{"formula": "Ga5InP6", "sg": "P3m1", "xc": "GGA-PBEsol", "remark": "doubtful", "direction-averaged optical dielectric constant": 10.54, "direction-averaged lattice contribution to the thermal conductivity at 300 K [W m-1 K-1]": 44.40, "basal-plane (⊥ c) lattice thermal conductivity at T = 300 K [W m-1 K-1]": 52.44, "phonon thermal conductivity along the c-axis at 300 K [W m-1 K-1]": 28.32, "orientation-averaged phonon thermal conductivity at 300 K for isotopically pure material [W m-1 K-1]": 47.20, "long-wavelength index of refraction (isotropic average)": 3.246}
{"formula": "cubic MgO2", "xc": "GGA-PBEsol", "direction-averaged optical dielectric constant": 3.051, "long-wavelength index of refraction (isotropic average)": 1.747, "birefringence Δn (n_e − n_o)": 0.000}
{"formula": "AgRbCsCl7", "sg": "I-4m2", "xc": "GGA-PBEsol", "remark": "doubtful", "direction-averaged optical dielectric constant": 6.102, "long-wavelength index of refraction (isotropic average)": 2.470}
{"formula": "ordered Mg2Si0.5Ge0.5O4", "sg": "F-43m", "xc": "LDA", "direction-averaged optical dielectric constant": 3.182, "long-wavelength index of refraction (isotropic average)": 1.784, "birefringence Δn (n_e − n_o)": 0.000}